First-principles data

PBE0-D3(BJ)//ωB97X-D3(BJ) gives gaseous B(CF3)2 (name: bis(trifluoromethyl)boron) (remark: not checked against measurements; a ground state's spin is unsure) an EA (adiabatic) of 2.19 eV and a vertical photodetachment energy of the anion of 2.58 eV.

ωB97M-V//ωB97X-D3(BJ) predicts that gaseous C4H2F5 (SMILES F[C]1CC(F)(F)C1(F)F) (remark: not checked against measurements) has an EA (adiabatic) of 1.79 eV.

ωB97M-V//ωB97X-D3(BJ) predicts that gaseous Ni(CO)2(NMe3) (name: dicarbonyl(trimethylamine)nickel) (remark: not checked against measurements; the double hybrid and the other functionals disagree; more diffuse functions might bind the anion more; the ion is at best metastable; a dipole-bound anion wouldn't show in this basis) has an EA (adiabatic) of -0.17 eV.

r²SCAN-D4//ωB97X-D3(BJ) gives gaseous AlEt2Cl (name: chlorodiethylaluminium) (remark: not checked against measurements) an EA (adiabatic) of 0.55 eV and a vertical photodetachment energy of the anion of 1.43 eV.

B2GP-PLYP-D3(BJ)//ωB97X-D3(BJ) predicts that gaseous TaMe2 (name: dimethyltantalum) (remark: not checked against measurements; spin-contaminated; a ground state's spin is unsure) has an EA (adiabatic) of 0.44 eV.

CCSD(T)//ωB97X-D3(BJ) predicts that gaseous SiMe2(nPr) (name: dimethyl(propyl)silicon) has an EA (adiabatic) of 1.01 eV.

ωB97M-V//ωB97X-D3(BJ) predicts that gaseous GaMe(OCH2CF3) (name: methyl(2,2,2-trifluoroethoxo)gallium) (remark: not checked against measurements) has an EA (adiabatic) of 1.87 eV.

ωB97M-V//ωB97X-D3(BJ) predicts that gaseous TiCl3(OH2) (name: aquatrichlorotitanium) (remark: not checked against measurements) has an EA (adiabatic) of 1.84 eV.

B2GP-PLYP-D3(BJ)//ωB97X-D3(BJ) gives gaseous Ta(NtBu)(NMe2)3 (name: (tert-butylimido)tris(dimethylamido)tantalum) (remark: not checked against measurements; the ion is at best metastable) an EA (adiabatic) of -0.55 eV and a vertical photodetachment energy of the anion of 0.43 eV.

B2GP-PLYP-D3(BJ)//ωB97X-D3(BJ) gives gaseous ReH3 (name: rhenium trihydride) (remark: not checked against measurements; a ground state's spin is unsure; the ion may have a lower form) an EA (adiabatic) of 1.35 eV.

ωB97M-V//ωB97X-D3(BJ) predicts that gaseous SbH(OEt) (name: ethoxohydridoantimony) (remark: not checked against measurements) has an EA (adiabatic) of 1.26 eV.

ωB97M-V//ωB97X-D3(BJ) predicts that gaseous YH(NH2) (name: amidohydridoyttrium) (remark: not checked against measurements) has an EA (adiabatic) of 0.76 eV.

ωB97M-V//ωB97X-D3(BJ) predicts that gaseous Ta(NtBu)(NEtMe)3 (name: (tert-butylimido)tris(ethylmethylamido)tantalum (TBTEMT)) (remark: not checked against measurements; the ion is at best metastable) has an EA (adiabatic) of -0.32 eV and a vertical photodetachment energy of the anion of 0.62 eV.

CCSD(T)//ωB97X-D3(BJ) gives gaseous Si(NC4H8) (name: (pyrrolidino)silicon) (remark: not checked against measurements; a ground state's spin is unsure) an EA (adiabatic) of 0.19 eV and a vertical photodetachment energy of the anion of 0.42 eV.

ωB97M-V//ωB97X-D3(BJ) predicts that gaseous Hf(tBu)(OMe)2 (name: (tert-butyl)dimethoxohafnium) (remark: not checked against measurements) has an EA (adiabatic) of 0.37 eV.

B2GP-PLYP-D3(BJ)//ωB97X-D3(BJ) predicts that gaseous In(NHMe) (name: (methylamido)indium) (remark: not checked against measurements; more diffuse functions might bind the anion more) has an EA (adiabatic) of 0.05 eV and a vertical photodetachment energy of the anion of 0.04 eV.

PBE0-D3(BJ)//ωB97X-D3(BJ) predicts that gaseous SiMe2(nBu) (name: butyldimethylsilicon) (remark: this method's mean absolute error is over its lab check's limit) has an EA (adiabatic) of 0.79 eV.

B2GP-PLYP-D3(BJ)//ωB97X-D3(BJ) gives gaseous Si(iPr)3 (name: triisopropylsilicon) an EA (adiabatic) of 0.97 eV.

ωB97M-V//ωB97X-D3(BJ) predicts that gaseous FeCl2(CO)3 (name: tricarbonyldichloroiron) (remark: not checked against measurements; far from the other functionals; a ground state's spin is unsure) has an EA (adiabatic) of 2.40 eV.

r²SCAN-D4//ωB97X-D3(BJ) predicts that gaseous Hf(EtCp)(NMe2)2 (name: bis(dimethylamido)(ethylcyclopentadienyl)hafnium) (remark: not checked against measurements; more diffuse functions might bind the anion more) has an EA (adiabatic) of 0.10 eV and a vertical photodetachment energy of the anion of 0.14 eV.

B2GP-PLYP-D3(BJ)//ωB97X-D3(BJ) predicts that gaseous Y(MeCp) (name: (methylcyclopentadienyl)yttrium) (remark: not checked against measurements; a ground state's spin is unsure; spin-contaminated) has an EA (adiabatic) of 0.28 eV.

PBE0-D3(BJ)//ωB97X-D3(BJ) gives gaseous Ta(OMe)3 (name: trimethoxotantalum) (remark: not checked against measurements; the ion is at best metastable) an EA (adiabatic) of -0.34 eV and a vertical photodetachment energy of the anion of 0.42 eV.

CCSD(T)//ωB97X-D3(BJ) gives gaseous SiF2(NH3) (name: amminedifluorosilicon) (remark: not checked against measurements; the ion is at best metastable; a dipole-bound anion wouldn't show in this basis) an adiabatic electron affinity (anion is a weakly bound complex of fragments) of -0.11 eV.

ωB97M-V//ωB97X-D3(BJ) gives gaseous SiF3(OPh) (name: trifluoro(phenoxy)silane) (remark: not checked against measurements; the ion is at best metastable) an EA (adiabatic) of -0.36 eV and a vertical photodetachment energy of the anion of 2.24 eV.